Crystal & Symmetry & Theory & Calculated band gap [eV] \\
\hline
PtCoNiSi6 & Imm2 & GGA-PBE & 0.00 \\